{"compound": "orthorhombic GeSi5", "space_group": "Imm2, #44", "system": "at a pressure of 6 GPa", "method": "PBEsol", "calculated direct band gap [eV]": 0.814}
{"compound": "trigonal PdNa2C2", "space_group": "P-3m1, #164", "system": "under biaxial strain of +1% in the (0001) plane", "method": "PBEsol", "remark": "doubtful", "harmonic mean of the directional hole effective masses [m₀]": 0.736}
{"compound": "monoclinic TaLaO4", "space_group": "P2/c, #13", "system": "cell parameters taken from YTaO4", "method": "r2SCAN", "average nearest-neighbor distance [Å]": 1.966, "average distance from the La site to its 8 nearest neighbors [Å]": 2.397}
{"compound": "tetragonal Ga2FeMn", "space_group": "P4/mmm, #123", "method": "PET-OMat-S (machine-learned potential)", "isotropic shear modulus μ (Hill approximation) [GPa]": 48.14, "Hill Young's modulus EH [GPa]": 124.2, "elastic stiffness constant C11 [GPa]": 202.0, "elastic stiffness constant C12 [GPa]": 24.52, "elastic stiffness constant C13 [GPa]": 77.12, "elastic stiffness constant C33 [GPa]": 129.2}
{"compound": "hexagonal Hg3V5B", "space_group": "P6_3/mcm, #193", "method": "PBE", "maximum site-projected spin moment [Bohr magnetons]": 1.290}
{"compound": "orthorhombic ZrHfO4", "space_group": "Cmmm, #65", "system": "at a pressure of 4 GPa", "method": "HSE06@PBE", "calculated direct band gap [eV]": 5.711}
{"compound": "tetragonal Mn2K2RbF7", "space_group": "I4/mmm, #139", "system": "under biaxial strain of +1% in the (001) plane", "method": "PBE", "remark": "not the ground state", "min. optical phonon freq. at Γ (imag. as negative) [1/cm]": 56.90}
{"compound": "orthorhombic CuY2RbS4", "space_group": "Cmcm, #63", "method": "PBE", "average electron effective mass [m₀]": 0.71}
{"compound": "orthorhombic HfSc2SrO6", "space_group": "Imm2, #44", "system": "at a pressure of 4 GPa", "method": "PBEsol", "atomic volume [Å^3/atom]": 12}
{"compound": "orthorhombic TiZrGe2", "space_group": "Pmma, #51", "method": "PET-OMat-S (machine-learned potential)", "ΔHf [eV per atom]": -0.5}
{"compound": "tetragonal Zn2SSe", "space_group": "P-4m2, #115", "system": "+2.4% axial strain in the [001] direction", "method": "PBEsol+U", "strain energy [meV per atom]": 1.721, "σ_uniaxial (tensile > 0) [GPa]": 1.414}
{"compound": "2H-SiC", "space_group": "P63mc", "system": "started as wurtzite", "method": "PBEsol", "ΔE relative to P63mc (form 1) [meV per atom]": 3.35}
{"compound": "wurtzite ZnS", "space_group": "P63mc", "system": "+2% biaxial strain in the (10-10) plane", "experiment": "unstrained ZnS (2H, P63mc): band gap 3.91 eV (2 K, gap at Gamma)", "method": "PBE", "calculated direct band gap [eV]": 1.845}
{"compound": "LiSbO2", "space_group": "P4mm", "system": "+0.8% uniaxial strain along [110]", "method": "HSE06@PBE", "remark": "doubtful: the step to a band edge, which was taken from another method's bands, may not hold here", "calculated electronic band gap [eV]": 1.9}
{"compound": "rhombohedral Al10CuTa", "space_group": "R-3, #148", "method": "EAM (force field)", "bulk modulus K [GPa]": 83}
{"compound": "monoclinic Ti4Si3Ge", "space_group": "P2/m, #10", "method": "r2SCAN", "distance from silicon to the closest atom in its first coordination shell [Å]": 2.592, "largest Si–ligand distance in the first coordination shell [Å]": 2.998}